DFT results

crystal  system  method  remark  E_pot relative to the resting slab plus the isolated projectile [eV]
restructured form of amorphous Al2O3 with F  one impact of a neutral 15 eV Ar atom, along the surface normal, aimed 0.1 Å off the outermost atom (F), line of flight 0.07 Å from F located 1.3 Å above the top and 0.98 Å from Al at the top, substrate at 0 K, at maximum projectile force  r2SCAN+rVV10 on r2SCAN geometries  not checked against measurements; one trajectory, not a mean; a learned potential made the glass  6.09
rearranged form of amorphous Si3N4 with NH2 and NH  one impact of a neutral 35 eV Ar atom, incident along the normal, aimed at a point 0.1 Å from the highest Si atom, on a line that passes 0.60 Å from H 0.7 Å above the top and 0.66 Å from N at the top, slab at 0 K, at the moment of the greatest force on the projectile  r2SCAN+rVV10 on r2SCAN geometries  not checked against measurements; one trajectory, not a mean; a learned potential made the glass  9.96